Computed values

At the r2SCAN meta-GGA level, S on N's site with added H near the interface of Al2O3 on GaN(0001) (4.1 Å into the GaN from interface 1, the Ga face, (0001), of GaN against Al2O3) (remark: one site in one model; a metastable level in HSE06; the same calculation in HSE06 missed its lab check) shows an E_t − E_v (+1/0), GaN of 1.06 eV.
According to TASK, F on N's site with added H near the interface of Si3N4 on the polar faces of GaN (3.2 Å into the GaN from its (0001) gallium-face interface with Si3N4 (interface 1)) (remark: one site in one model; its depth differs with its charge; the same calculation in HSE06 missed its lab check) has an E_t − E_v (+3/+1), GaN of 0.84 eV.
At the HISS level, a V_O–F pair near the SiO2/GaN heterointerface on the polar faces (Ga-face (0001) GaN/a-SiO2 interface 1, 1.2 Å into the SiO2) (remark: one site in one model; a metastable level in HSE06; the same calculation in HSE06 missed its lab check) shows an E_t − E_v (+1/0), GaN of 3.58 eV.
According to TASK, a vacant Al site close to the coherent, pseudomorphic Al0.5Ga0.5N/GaN(0001) interface (3.5 Å into Al0.5Ga0.5N from interface 2, N-face GaN (000-1) / Al0.5Ga0.5N, 4-fold N coordination) (remark: one site in one model; the same calculation in HSE06 missed its lab check) has an E_t − E_v (0/-1), GaN of 0.72 eV, an E_t − E_v (-1/-2), GaN of 1.17 eV and an E_t − E_v (-2/-3), GaN of 1.58 eV.
At the HSE06 hybrid DFT level, Ga vacancy near the pseudomorphic Al0.25Ga0.75N/GaN(0001) interface (1.0 Å into Al0.25Ga0.75N from interface 2, N-face GaN (000-1) / Al0.25Ga0.75N, 4-fold N coordination) (remark: one site in one model; a metastable level; the defect moves or rebonds away from this site; not converged with the cell's size; this method missed its lab check) shows an E_t − E_v (+3/+2), GaN of 1.01 eV, an E_C − E_t (+3/+2, GaN) of 2.20 eV, an E_t − E_v (+3/+2), Al0.25Ga0.75N of 1.23 eV and an E_C − E_t (+3/+2, Al0.25Ga0.75N) of 2.49 eV.